Computed values

DFT (r2SCAN) run on Ru-Ni compound Ru5Ni (P-3m1) finished: DOS within ~0.4 eV of EF = 0.934 states/eV per atom
rSCAN run on AlPb2TaO6 (Fm-3m), on the lattice of ScPb2TaO6 finished: harmonic mean of the directional hole effective masses = 0.801 m_0
PBE+D3(BJ) run on Sn2S3Se (P3m1), -1% biaxial strain parallel to (0001) finished: out-of-plane strain normal to (0001) = 0.775 %
r²SCAN+D3(BJ) run on copper gallium iodide (CuGaI4) (P2/m) finished: crystallographic density Dx = 5.719 g/cm3, average distance from each atom to its closest neighbor = 2.795 Å, lattice parameter a = 6.713 Å, unit-cell parameter b = 4.008 Å, unit cell dimension c = 6.917 Å, conventional unit cell angle β = 90.51 °
DFT (LDA) run on potassium niobium oxide (KNbO3) (P4mm), -2.25% strain along [110], no Poisson relaxation (remark: doubtful) finished: harmonic mean of the directional hole effective masses = 1.447 m_0
rev-vdW-DF2 run on tungsten molybdenum oxide (WMo3O12) (Pm), +4.5% biaxial strain parallel to (001) finished: conduction-band effective mass = 1.69 m_0
DFT (PBEsol) run on LuYOsAu (F-43m) (remark: without LO-TO splitting) finished: ω_max(Γ) = 177 1/cm
PET-OMAD-S+D3(BJ) (machine-learned potential) run on tetragonal CuI, +2% strain along [110], no Poisson relaxation finished: ΔE vs. the undeformed cell = 1.274 meV/atom, longitudinal stress in uniaxial tension (+) or compression (−) = 0.863 GPa
PET-OMAD-S (machine-learned potential) run on Ti2PbC (P63/mmc), +1.5% biaxial strain in the (0001) plane, other dimensions held finished: ΔE vs. the undeformed cell = 6.848 meV/atom, avg. in-plane stress (+ = tension) = 4.637 GPa
DFT (PBEsol) run on Hf4Sn2CN (P-3m1) finished: DOS within ~0.2 eV of EF = 0.352 states/eV per atom
DFT (PBEsol) run on sodium bismuth zirconium oxide (NaBiZr2O6) (R3), +2% biaxial strain parallel to (10-10) finished: ΔE vs. the undeformed cell = 6.471 meV/atom, avg. in-plane stress (+ = tension) = 3.773 GPa
DFT (LDA) run on SiGe (Imm2) finished: shear sound speed (polycrystalline) = 3.907 km s⁻¹, elastic-constant Debye temperature TD = 468.8 K